| Formula | Symmetry | System | Method | Remark | Work function Φ [eV] |
|---|---|---|---|---|---|
| MgYPdAu(110) surface | F-43m | d_slab = 9.6 Å | rMS-RPBEl | - | 3.15 |
| TiNbWAl | F-43m | (110) surface, 11.2 Å film | DFT (LDA) | - | 4.31 |
| BaCuSnSb(100) surface | Cmcm | d_slab = 11.8 Å | DFT (r2SCAN) | - | 3.33 |
| SrAuSn2(001) surface | Cmcm | d_slab = 9.3 Å | v2-sregTM | - | 3.98 |
| YPtAg | Cmcm | (010) surface, 9.5 Å film | DFT (r2SCAN) | - | 2.62 |
| NbNi4 | Imma | (100) surface, 7.6 Å film | BEEF-vdW | - | 4.87 |
| SrHg2In2(100) surface | I4/mmm | d_slab = 4.6 Å | DFT (r2SCAN) | - | 3.92 |
| Sc2Ti2Sn2O(100) surface | I4/mmm | d_slab = 8.2 Å | DFT-PBEsol | - | 3.63 |
| BiSb2GaSe6 | - | neutral selenium antisite on the antimony site (Se_Sb) (6-fold site) in a sheet, supercell of 20 atoms | hybrid DFT (HSE06) | doubtful | 5.75 |
| orthorhombic bismuth manganite(001) surface | - | d_slab = 10.8 Å | BEEF-vdW | - | 4.61 |
| FrRbO4(010) surface | C2/m | d_slab = 8.5 Å | DFT-PBEsol | - | 3.54 |
| ordered HfSb0.25As0.25P0.5(11-20) surface | P-6m2 | d_slab = 7.4 Å | DFT-PBEsol | - | 4.11 |
| Ti5V3C2N2(010) surface | Cm | d_slab = 6.8 Å | SOGGA | - | 3.54 |
| LaY3In2 | Pmc21 | (110) surface, 14.0 Å film | hybrid DFT (HSE06) | - | 3.50 |
| Ti3Ga2N(001) surface | P4132 | d_slab = 5.1 Å | hybrid DFT (HSE06) | - | 3.66 |
| Co6Ga5Ge(010) surface | Cmmm | d_slab = 12.1 Å | DFT-PBEsol | - | 4.88 |
| La2Ru2Ga2C(010) surface | C2/m | d_slab = 10.6 Å | DFT-PBEsol | - | 3.64 |
| W3Mo | P4/nmm | (100) surface, 6.3 Å film | DFT (r2SCAN) | - | 4.00 |
| ordered RuGe0.5Si0.5(110) surface | Fm-3m | d_slab = 4.2 Å | DFT-PBEsol | - | 4.86 |
| Pt2NiSi4(11-20) surface | R-3m | d_slab = 5.7 Å | DFT-PBEsol | - | 4.91 |
| Zr2Ga(11-20) surface | P63/mmc | d_slab = 9.6 Å | hybrid DFT (HSE06) | - | 4.02 |
| LaCo2Ga5(010) surface | Immm | d_slab = 6.8 Å | hybrid DFT (HSE06) | - | 4.03 |
| Ca3Sc2HfAs6(010) surface | C2/m | d_slab = 5.9 Å | DFT (r2SCAN) | - | 4.06 |
| MgPt2Al(100) surface | I4/mmm | d_slab = 4.1 Å | DFT (LDA) | doubtful | 4.39 |
| RuPt(10-11) surface | R-3m | d_slab = 9.3 Å | hybrid DFT (HSE06) | - | 5.27 |
| plutonium monoantimonide (PuSb) | Fm-3m | (110) slab, d_slab = 10.9 Å | DFT-PBEsol | - | 3.68 |
| Zr4Zn2S(100) surface | C2/m | d_slab = 4.4 Å | DFT (LDA) | - | 3.81 |
| LaIr2Al2(100) surface | P4/nmm | d_slab = 6.4 Å | r²SCAN+D3(BJ) | - | 4.01 |
| Sc2Ni2Zn | - | (010) film, about 8 Å thick (on the ordered crystal's own axes), with Ir for the outermost Ni | DFT-PBEsol | - | 4.04 |
| Y2ZnIn | - | film with its surfaces parallel to the (110) planes, ca. 10 Å thick, outermost indium exchanged for tin | DFT (r2SCAN) | - | 3.66 |
| TaCo2B4(010) surface | Immm | d_slab = 7.8 Å | DFT (r2SCAN) | - | 5.04 |
| Y5Au4Al | P4/mmm | (110) surface, 5.0 Å film | DFT (LDA) | - | 2.95 |